Computed values

With DFT (r2SCAN), we obtain for Ag₂GeMgSe₄ (space group I4̄) a lattice thermal conductivity along the a axis at 300 K from the Boltzmann transport equation with r2SCAN of 0.53 W m⁻¹ K⁻¹, a phonon thermal conductivity along b at 300 K from r²SCAN Boltzmann transport calculations of 0.53 W m⁻¹ K⁻¹, a lattice contribution to the c-axis thermal conductivity at 300 K from Boltzmann transport theory at the r2SCAN level of 0.45 W m⁻¹ K⁻¹, a phonon mean free path at 50% cumulative lattice thermal conductivity at 300 K (BTE, r2SCAN) of 5.4 nm, a κ_L (avg., isotopically pure, 300 K, r2SCAN-BTE) of 0.51 W m⁻¹ K⁻¹ and a Γ_4ph/Γ_total of heat-carrying phonons at 300 K (r2SCAN, BTE) of 34.4 %.
Calculations on SrCu3Se3 (space group R-3) with r2SCAN+rVV10 (remark: without scattering by electrons; metallic, and in good metals electrons carry most of the heat; the lattice part leaves out scattering by electrons, so may be too high) yield a lattice thermal conductivity along the a axis at 300 K from the Boltzmann transport equation with r2SCAN of 1.26 W m⁻¹ K⁻¹, a phonon thermal conductivity along b at 300 K from r²SCAN Boltzmann transport calculations of 1.26 W m⁻¹ K⁻¹, a lattice contribution to the c-axis thermal conductivity at 300 K from Boltzmann transport theory at the r2SCAN level of 1.03 W m⁻¹ K⁻¹, a κ_L (avg., isotopically pure, 300 K, r2SCAN-BTE) of 1.18 W m⁻¹ K⁻¹ and a max. principal κ_L (300 K, BTE, r2SCAN) of 1.26 W m⁻¹ K⁻¹.
Calculations on As₂CuGa₃Te₂ (space group P4̄m2) with r2SCAN+rVV10 yield a lattice thermal conductivity along the a axis at 300 K from the Boltzmann transport equation with r2SCAN of 15.68 W m⁻¹ K⁻¹, a phonon thermal conductivity along b at 300 K from r²SCAN Boltzmann transport calculations of 15.68 W m⁻¹ K⁻¹, a lattice contribution to the c-axis thermal conductivity at 300 K from Boltzmann transport theory at the r2SCAN level of 9.80 W m⁻¹ K⁻¹, a phonon mean free path at 50% cumulative lattice thermal conductivity at 300 K (BTE, r2SCAN) of 97.4 nm, a κ_L (avg., isotopically pure, 300 K, r2SCAN-BTE) of 14.08 W m⁻¹ K⁻¹ and a Γ_4ph/Γ_total of heat-carrying phonons at 300 K (r2SCAN, BTE) of 12.4 %.
With DFT (r2SCAN), we obtain for chalcopyrite As₂MgSn a lattice thermal conductivity along the a axis at 300 K from the Boltzmann transport equation with r2SCAN of 13.71 W m⁻¹ K⁻¹, a phonon thermal conductivity along b at 300 K from r²SCAN Boltzmann transport calculations of 13.71 W m⁻¹ K⁻¹, a lattice contribution to the c-axis thermal conductivity at 300 K from Boltzmann transport theory at the r2SCAN level of 14.44 W m⁻¹ K⁻¹, a phonon mean free path at 50% cumulative lattice thermal conductivity at 300 K (BTE, r2SCAN) of 292.4 nm, a κ_L (avg., isotopically pure, 300 K, r2SCAN-BTE) of 14.23 W m⁻¹ K⁻¹ and a Γ_4ph/Γ_total of heat-carrying phonons at 300 K (r2SCAN, BTE) of 10.0 %.
Calculations on Ge₄SeTe₃ (space group R3m) with r2SCAN+rVV10 yield a lattice thermal conductivity along the a axis at 300 K from the Boltzmann transport equation with r2SCAN of 2.52 W m⁻¹ K⁻¹, a phonon thermal conductivity along b at 300 K from r²SCAN Boltzmann transport calculations of 2.52 W m⁻¹ K⁻¹, a lattice contribution to the c-axis thermal conductivity at 300 K from Boltzmann transport theory at the r2SCAN level of 1.97 W m⁻¹ K⁻¹, a phonon mean free path at 50% cumulative lattice thermal conductivity at 300 K (BTE, r2SCAN) of 8.8 nm, a κ_L (avg., isotopically pure, 300 K, r2SCAN-BTE) of 2.38 W m⁻¹ K⁻¹ and a Γ_4ph/Γ_total of heat-carrying phonons at 300 K (r2SCAN, BTE) of 11.0 %.
Calculations on SrZnO2 (space group Pnma) with DFT (r2SCAN) yield a lattice thermal conductivity along the a axis at 300 K from the Boltzmann transport equation with r2SCAN of 5.28 W m⁻¹ K⁻¹, a phonon thermal conductivity along b at 300 K from r²SCAN Boltzmann transport calculations of 6.50 W m⁻¹ K⁻¹, a lattice contribution to the c-axis thermal conductivity at 300 K from Boltzmann transport theory at the r2SCAN level of 3.90 W m⁻¹ K⁻¹, a phonon mean free path at 50% cumulative lattice thermal conductivity at 300 K (BTE, r2SCAN) of 24.6 nm, a κ_L (avg., isotopically pure, 300 K, r2SCAN-BTE) of 5.28 W m⁻¹ K⁻¹ and a Γ_4ph/Γ_total of heat-carrying phonons at 300 K (r2SCAN, BTE) of 5.6 %.
Calculations on Y2GeTe4 (space group C2/m) with r2SCAN+rVV10 yield a lattice thermal conductivity along the a axis at 300 K from the Boltzmann transport equation with r2SCAN of 0.76 W m⁻¹ K⁻¹, a phonon thermal conductivity along b at 300 K from r²SCAN Boltzmann transport calculations of 1.00 W m⁻¹ K⁻¹, a lattice contribution to the c-axis thermal conductivity at 300 K from Boltzmann transport theory at the r2SCAN level of 0.75 W m⁻¹ K⁻¹, a phonon mean free path at 50% cumulative lattice thermal conductivity at 300 K (BTE, r2SCAN) of 10.6 nm, a κ_L (avg., isotopically pure, 300 K, r2SCAN-BTE) of 0.86 W m⁻¹ K⁻¹ and a Γ_4ph/Γ_total of heat-carrying phonons at 300 K (r2SCAN, BTE) of 14.9 %.
With DFT (r2SCAN), we obtain for CdHgMg₂S₄ (space group I4̄2m) a lattice thermal conductivity along the a axis at 300 K from the Boltzmann transport equation with r2SCAN of 4.84 W m⁻¹ K⁻¹, a phonon thermal conductivity along b at 300 K from r²SCAN Boltzmann transport calculations of 4.84 W m⁻¹ K⁻¹, a lattice contribution to the c-axis thermal conductivity at 300 K from Boltzmann transport theory at the r2SCAN level of 2.16 W m⁻¹ K⁻¹, a phonon mean free path at 50% cumulative lattice thermal conductivity at 300 K (BTE, r2SCAN) of 17.0 nm, a κ_L (avg., isotopically pure, 300 K, r2SCAN-BTE) of 4.01 W m⁻¹ K⁻¹ and a Γ_4ph/Γ_total of heat-carrying phonons at 300 K (r2SCAN, BTE) of 22.9 %.
With DFT (r2SCAN), we obtain for GeO₈Si₃ (space group P3₂21) a lattice thermal conductivity along the a axis at 300 K from the Boltzmann transport equation with r2SCAN of 3.08 W m⁻¹ K⁻¹, a phonon thermal conductivity along b at 300 K from r²SCAN Boltzmann transport calculations of 3.08 W m⁻¹ K⁻¹, a lattice contribution to the c-axis thermal conductivity at 300 K from Boltzmann transport theory at the r2SCAN level of 6.92 W m⁻¹ K⁻¹, a phonon mean free path at 50% cumulative lattice thermal conductivity at 300 K (BTE, r2SCAN) of 39.8 nm, a κ_L (avg., isotopically pure, 300 K, r2SCAN-BTE) of 4.43 W m⁻¹ K⁻¹ and a Γ_4ph/Γ_total of heat-carrying phonons at 300 K (r2SCAN, BTE) of 30.8 %.
With r2SCAN+rVV10, we obtain for BaMg5As4 (space group P-3m1) a lattice thermal conductivity along the a axis at 300 K from the Boltzmann transport equation with r2SCAN of 1.73 W m⁻¹ K⁻¹, a phonon thermal conductivity along b at 300 K from r²SCAN Boltzmann transport calculations of 1.73 W m⁻¹ K⁻¹, a lattice contribution to the c-axis thermal conductivity at 300 K from Boltzmann transport theory at the r2SCAN level of 1.67 W m⁻¹ K⁻¹, a phonon mean free path at 50% cumulative lattice thermal conductivity at 300 K (BTE, r2SCAN) of 8.0 nm, a κ_L (avg., isotopically pure, 300 K, r2SCAN-BTE) of 1.73 W m⁻¹ K⁻¹ and a Γ_4ph/Γ_total of heat-carrying phonons at 300 K (r2SCAN, BTE) of 14.6 %.
Calculations on BaCF₂O₃Zn (space group P6₃/m) with DFT (r2SCAN) yield a lattice thermal conductivity along the a axis at 300 K from the Boltzmann transport equation with r2SCAN of 1.82 W m⁻¹ K⁻¹, a phonon thermal conductivity along b at 300 K from r²SCAN Boltzmann transport calculations of 1.82 W m⁻¹ K⁻¹, a lattice contribution to the c-axis thermal conductivity at 300 K from Boltzmann transport theory at the r2SCAN level of 1.97 W m⁻¹ K⁻¹, a phonon mean free path at 50% cumulative lattice thermal conductivity at 300 K (BTE, r2SCAN) of 11.3 nm, a κ_L (avg., isotopically pure, 300 K, r2SCAN-BTE) of 1.88 W m⁻¹ K⁻¹ and a Γ_4ph/Γ_total of heat-carrying phonons at 300 K (r2SCAN, BTE) of 12.0 %.
With DFT (r2SCAN), we obtain for O₈RbV₃ (space group P2₁/m) a lattice thermal conductivity along the a axis at 300 K from the Boltzmann transport equation with r2SCAN of 2.01 W m⁻¹ K⁻¹, a phonon thermal conductivity along b at 300 K from r²SCAN Boltzmann transport calculations of 1.67 W m⁻¹ K⁻¹, a lattice contribution to the c-axis thermal conductivity at 300 K from Boltzmann transport theory at the r2SCAN level of 0.77 W m⁻¹ K⁻¹, a phonon mean free path at 50% cumulative lattice thermal conductivity at 300 K (BTE, r2SCAN) of 4.3 nm, a κ_L (avg., isotopically pure, 300 K, r2SCAN-BTE) of 1.50 W m⁻¹ K⁻¹ and a Γ_4ph/Γ_total of heat-carrying phonons at 300 K (r2SCAN, BTE) of 11.0 %.